Simulation summary

Compound	Space group	Case	Method	Remark	Result
Ag$_{3}$SO$_{4}$F	P$\bar{4}$3m, cubic	pressurized to 16 GPa	DFT-HSE06	-	calculated band gap 2.53 eV
HfTeH$_{2}$	R3m, rhombohedral	-	DFT-PBEsol	-	volume 13.3 Å³/atom
K$_{3}$Ag$_{3}$Sb$_{2}$	R$\bar{3}$m, rhombohedral	-	DFT-r2SCAN	-	lowest ω$_{opt}$(Γ) (< 0 if imaginary) 52.61 cm⁻¹; direction-averaged lattice contribution to the thermal conductivity at 300 K 0.546 W/m·K; κ$_{L}$ perpendicular to c at 300 K 0.589 W/m·K; κ$_{L}$,c(300 K) 0.460 W/m·K; mean κ$_{lat}$ of the monoisotopic crystal at T = 300 K 0.547 W/m·K
trigonal LN	-	+0.5% (11$\bar{2}$0) biaxial strain	DFT-PBEsol	-	lowest ω$_{opt}$(Γ) (< 0 if imaginary) 146.2 cm⁻¹
Cd3ZnSe3Te	Pm	-	EV93	-	calculated band gap 1.27 eV
Pd5Ge2Si3	P4/mmm	on the lattice of Ru5Ge2Si3	DFT-PBEsol	-	average DOS within approximately ±0.2 eV of the Fermi level 0.294 states/eV per atom
YNiAg	Cmcm, orthorhombic	in the YPtAg lattice	DFT-PBEsol	-	average DOS within approximately ±0.2 eV of the Fermi level 0.680 states/eV per atom; direction-averaged Drude plasma frequency 3.838 eV; direction-averaged ρλ 16.50 10⁻¹⁶ Ω m²
hcp metallic rhodium	P6$_{3}$/mmc, hexagonal	pressurized to 4 GPa	DFT-r2SCAN	doubtful	Fermi-surface average of v$_{F}$ 3.978 10⁵ m/s
RbLiWO$_{4}$	I$\bar{4}$, tetragonal	-	HSE06+BSE	-	electron–hole binding energy of the lowest direct excitonic state 2.660 eV; first bright exciton energy E$_{X}$ 3.986 eV; RI at 589 nm (incl. excitons) 1.693
MnNi$_{3}$S$_{4}$	P$\bar{4}$3m, cubic	-1.5% (110) biaxial strain	DFT-r2SCAN	-	lowest ω$_{opt}$(Γ) (< 0 if imaginary) 123.5 cm⁻¹
TlCu$_{2}$Bi	Pmmn, orthorhombic	-	N12	-	volume 20.5 Å³/atom
Cd3BeS2Te2	R3m	-	DFT-r2SCAN	-	directionally averaged hole effective mass (harmonic mean) 0.298 m_e
ordered Mg$_{0.75}$Cd$_{0.25}$S	R$\bar{3}$m, rhombohedral	in the Mg$_{3}$ZnS$_{4}$ lattice	DD-r2SCANH	-	calculated band gap 3.64 eV
RbAu$_{3}$Te$_{2}$	P$\bar{3}$m1, trigonal	-	WC	doubtful: it relaxed to a cell whose proportions differ from the given one's by over 8%	effective mass of electrons 0.23 m_e
KSnAs	R3m, rhombohedral	-	DFT-PBEsol	-	effective mass of electrons 0.08 m_e
BaZnGaSn2	I-4m2	-	DFT (LDA)	-	average DOS within approximately ±0.2 eV of the Fermi level 0.240 states/eV per atom